Computed values

Ca2CeMoO6 [#14] | r2SCAN+U | computed energy band gap 0.92 eV
CoSbTe3 [#62] | HSE06 hybrid DFT | computed energy band gap 0.23 eV
Zr4Ag [#139] | r2SCAN meta-GGA | computed energy band gap 0.00 eV
RbTl2PaCl8 [#10] | HSE06 hybrid DFT | computed energy band gap 2.43 eV